We ran PBEsol on HSE06 geometries on aluminum-site cadmium in sapphire (Al2O3) (charge +1, spin 1, about C3 symmetry, nucleus: Cd with 6 O at 2.04 to 2.15 Å, part of the defect, 2.15 Å from the atom with the most spin) (remark: the isotropic part lacks core polarization) and found that its ¹¹¹Cd isotropic hyperfine coupling constant is 198 MHz and its anisotropic ¹¹¹Cd hyperfine coupling constant b (A∥ = a + 2b) is 3.73 MHz.
When germanium-site cadmium in argutite (GeO2) (charge 0, spin 1, about D2h symmetry, nucleus: Cd with 6 O at 2.04 to 2.06 Å, part of the defect and with the most spin) is calculated with r2SCAN on HSE06 geometries (remark: the isotropic part lacks core polarization), the ¹¹¹Cd isotropic hyperfine coupling constant is 289 MHz and the anisotropic ¹¹¹Cd hyperfine coupling constant b (A∥ = a + 2b) is 10.1 MHz.